Calculated properties

Formula; Symmetry; System; Functional; Remark; Binding-energy shift of the Zr 3d photoemission peak from its position in the defect-free material [eV]; Zr 3d BE shift due to initial-state effects, relative to the perfect lattice [eV]; ΔEB(Zr 3d) due to final-state effects (vs. the pristine host) [eV]
monoclinic ZrO2; P2_1/c; N interstitial, charge +3, atom: Zr with 7 O at 2.00 to 2.34 Å and 1 N at 2.70 Å, 2.7 Å from the defect; r²SCAN ΔSCF; such values missed their lab check, which had only other elements; 0.84; 0.84; 0.00